At the r²SCAN level, Al$_3$GaIn$_4$As$_8$ in No. 115 (cell parameters taken from In$_4$GaAl$_3$Sb$_8$) shows a nearest-neighbor distance averaged over all atoms of 2.720 Å and a ⟨d⟩ from the As site to its 4 NNs of 2.754 Å.
At the r²SCAN level, Cd$_2$Sn$_2$AsBiSb$_2$ in No. 5 (cell parameters taken from Zn$_2$Sn$_2$AsBiSb$_2$) shows a nearest-neighbor distance averaged over all atoms of 2.643 Å and a ⟨d⟩ from the Cd site to its 4 NNs of 2.727 Å.
According to r²SCAN, AlNi$_2$Mo in No. 123 (cell parameters taken from MoRu$_2$Al) has a nearest-neighbor distance averaged over all atoms of 2.595 Å and a ⟨d⟩ from the Ni site to its 14 NNs of 2.802 Å.
At the r²SCAN level, Mg$_4$CdO$_5$ in No. 119 (+6.75% shear, axes [001] and [100]) shows a nearest-neighbor distance averaged over all atoms of 1.993 Å, a shortest Mg nearest-neighbour distance of 1.969 Å and a largest Mg–ligand distance in the first coordination shell of 1.999 Å.